DFT results

r²SCAN+U + spin-orbit coupling run on lithium nickel oxide Li2NiO3 (C2/m) finished: intrinsic carrier conc. (T = 900 K) = 4.2e+16 per cm³
r²SCAN + spin-orbit coupling run on lithium niobite (LiNbO2) finished: intrinsic carrier conc. (T = 900 K) = 3.4e+15 per cm³
r²SCAN + spin-orbit coupling run on rock-salt tin(II) sulfide (remark: The undoped crystal's own electrons and holes change the coefficient by 10 μV/K or more up to 10¹⁹ per cm³ at 300 K, up to 10²⁰ at 600 K and up to 10²⁰ at 900 K, and the second set's often at heavier doping and lower temperature too. Those values, of which some even have their sign reversed, hang on the gap, and on giving electrons and holes the same relaxation time. r2SCAN usually makes a gap too narrow. HSE06 gives these bands a gap of 0.15 eV) finished: intrinsic carrier conc. (T = 300 K) = 1.5e+18 per cm³, intrinsic carrier conc. (T = 600 K) = 1.5e+19 per cm³, intrinsic carrier conc. (T = 900 K) = 4.2e+19 per cm³
r²SCAN + spin-orbit coupling run on AlB2-type titanium diboride (P6/mmm) (remark: The undoped crystal's own electrons and holes change the coefficient by 10 μV/K or more up to 10²¹ per cm³ at 300 K, up to 10²¹ at 600 K and up to 10²¹ at 900 K, and the second set's often at heavier doping and lower temperature too. Those values, of which some even have their sign reversed, hang on the overlap, and on giving electrons and holes the same relaxation time. r2SCAN can close a real gap) finished: intrinsic carrier conc. (T = 300 K) = 1e+21 per cm³, intrinsic carrier conc. (T = 600 K) = 1.1e+21 per cm³, intrinsic carrier conc. (T = 900 K) = 1.2e+21 per cm³
HSE06 + spin-orbit coupling run on lanthanum gold oxide LaAuO (P4/nmm) finished: intrinsic carrier conc. (T = 300 K) = 5.5e+16 per cm³, intrinsic carrier conc. (T = 600 K) = 3.6e+18 per cm³, intrinsic carrier conc. (T = 900 K) = 1.9e+19 per cm³
r²SCAN + spin-orbit coupling run on HgGeSe (Pmn21) (remark: The undoped crystal's own electrons and holes change the coefficient by 10 μV/K or more up to 10¹⁹ per cm³ at 600 K and up to 10²⁰ at 900 K, and the second set's often at heavier doping and lower temperature too. Those values, of which some even have their sign reversed, hang on the gap, and on giving electrons and holes the same relaxation time. r2SCAN usually makes a gap too narrow. HSE06 gives these bands a gap of 0.45 eV) finished: intrinsic carrier conc. (T = 300 K) = 1.5e+16 per cm³, intrinsic carrier conc. (T = 600 K) = 1.6e+18 per cm³, intrinsic carrier conc. (T = 900 K) = 1e+19 per cm³
r²SCAN + spin-orbit coupling run on PtS (platinum monosulfide) (P42/m) (remark: The undoped crystal's own electrons and holes change the coefficient by 10 μV/K or more up to 10¹⁹ per cm³ at 600 K and up to 10²⁰ at 900 K, and the second set's often at heavier doping and lower temperature too. Those values, of which some even have their sign reversed, hang on the gap, and on giving electrons and holes the same relaxation time. r2SCAN usually makes a gap too narrow. HSE06 gives these bands a gap of 1.19 eV) finished: intrinsic carrier conc. (T = 300 K) = 1.9e+16 per cm³, intrinsic carrier conc. (T = 600 K) = 3.3e+18 per cm³, intrinsic carrier conc. (T = 900 K) = 2.3e+19 per cm³
HSE06 + spin-orbit coupling run on ordered GeSe0.5S0.5 (R3m) finished: intrinsic carrier conc. (T = 300 K) = 8.6e+13 per cm³, intrinsic carrier conc. (T = 600 K) = 1.3e+17 per cm³, intrinsic carrier conc. (T = 900 K) = 2e+18 per cm³
r²SCAN + spin-orbit coupling run on LuBiO4 (C2/c) (remark: The undoped crystal's own electrons and holes change the coefficient by 10 μV/K or more up to 10¹⁹ per cm³ at 900 K, and the second set's often at heavier doping and lower temperature too. Those values, of which some even have their sign reversed, hang on the gap, and on giving electrons and holes the same relaxation time. r2SCAN usually makes a gap too narrow. HSE06 gives these bands a gap of 2.07 eV) finished: intrinsic carrier conc. (T = 600 K) = 7.8e+15 per cm³, intrinsic carrier conc. (T = 900 K) = 3.9e+17 per cm³
r²SCAN + spin-orbit coupling run on In2AlP3 (I-4m2) finished: intrinsic carrier conc. (T = 900 K) = 8.4e+14 per cm³
HSE06 + spin-orbit coupling run on thallium lead zirconium sulfide Tl2PbZrS4 (C2/c) finished: intrinsic carrier conc. (T = 600 K) = 1.6e+14 per cm³, intrinsic carrier conc. (T = 900 K) = 1.6e+16 per cm³
r²SCAN + spin-orbit coupling run on ruthenium germanide Ru2Ge3 (P-4c2) (remark: The undoped crystal's own electrons and holes change the coefficient by 10 μV/K or more up to 10¹⁸ per cm³ at 600 K and up to 10¹⁹ at 900 K, and the second set's often at heavier doping and lower temperature too. Those values hang on the gap, and on giving electrons and holes the same relaxation time. HSE06 gives these bands a gap of 0.78 eV) finished: intrinsic carrier conc. (T = 300 K) = 3.9e+15 per cm³, intrinsic carrier conc. (T = 600 K) = 9.9e+17 per cm³, intrinsic carrier conc. (T = 900 K) = 8.4e+18 per cm³
HSE06 + spin-orbit coupling run on stannite-type CuZn2InSe4 finished: intrinsic carrier conc. (T = 900 K) = 4.7e+15 per cm³
HSE06 + spin-orbit coupling run on AlSiP (P3m1) finished: intrinsic carrier conc. (T = 900 K) = 4.4e+15 per cm³
r²SCAN + spin-orbit coupling run on sodium antimonide NaSb (P21/c) (remark: The undoped crystal's own electrons and holes change the coefficient by 10 μV/K or more up to 10¹⁸ per cm³ at 600 K and up to 10¹⁹ at 900 K, and the second set's often at heavier doping and lower temperature too. Those values, of which some even have their sign reversed, hang on the gap, and on giving electrons and holes the same relaxation time. r2SCAN usually makes a gap too narrow. HSE06 gives these bands a gap of 0.89 eV) finished: intrinsic carrier conc. (T = 600 K) = 1.1e+17 per cm³, intrinsic carrier conc. (T = 900 K) = 2.6e+18 per cm³
r²SCAN + spin-orbit coupling run on PtGeSe3 (C2/m) (remark: The undoped crystal's own electrons and holes change the coefficient by 10 μV/K or more up to 10¹⁸ per cm³ at 900 K, and the second set's often at heavier doping and lower temperature too. Those values hang on the gap, and on giving electrons and holes the same relaxation time. r2SCAN usually makes a gap too narrow. HSE06 gives these bands a gap of 1.34 eV) finished: intrinsic carrier conc. (T = 600 K) = 1.5e+16 per cm³, intrinsic carrier conc. (T = 900 K) = 4.2e+17 per cm³